crystal, space group, case, theory, remark, result
Fe3CoSn8, P422, -, BEEF-vdW, not the ground state, volume 19.5 Å³/atom
AuAg, Pmmn, -, DFT (LDA), -, volume 16.5 Å³/atom
Cu2ZrP2, P-3m1, -, r2SCAN+SOC, -, volume 15.4 Å³/atom
MgTlAsCl6, P312, -, rVV10+SOC, -, mean electron mass 0.96 m_e
K4InI5, I4/m, -, DFT-PBEsol, -, mean electronic relative permittivity 3.655; long-wavelength refractive index (mean over directions) 1.912; birefringence (extraordinary less ordinary index) 0.096
CdPb2SeTe2, I-4m2, -, DFT-r2SCAN, without LO-TO splitting, top optical phonon 143 cm-1
RuPt, P4/mmm, -, DFT-PBEsol, without LO-TO splitting, top optical phonon 211 cm-1
K2HfTeO6, Fm-3m, "+2.4% uniaxial strain along [001], other dimensions held", r2SCAN+D3(BJ), -, static permittivity 18.0
InAl5AsSb5, P3m1, at 6 GPa, B1WC, -, computed smallest direct gap 1.639 eV
BaGa2PbO6, R-3, -, DFT-HSE06, -, computed smallest direct gap 3.964 eV
LaYRu2Co2B4, C222, -0.75% uniaxial strain along [100], DFT-r2SCAN, -, lattice constant a 5.291 Å; lattice constant b 9.805 Å; lattice constant c 5.341 Å; density 7.083 g/cm³; mean distance to the nearest neighbour 2.253 Å; shortest distance from Co to its first shell of neighbours 2.043 Å
PbZnSeTe, P3m1, on the lattice of CdZnSeTe, DFT-PBEsol, without LO-TO splitting, top optical phonon 238 cm-1